First-principles data

Compound, Symmetry, Functional, Shear modulus G [GPa], Young modulus [GPa], Poisson's ratio (μ), ρ [g/cm^3], B [GPa], Universal anisotropic index
tetragonal CrRu₃Ga₂, P4/mmm, DFT (r2SCAN), 117, 299, 0.28, 10.3, 228, 0.19
orthorhombic CeZn₃, Pnma, DFT (r2SCAN), 30.0, 77.5, 0.29, 7.24, 61.1, 0.57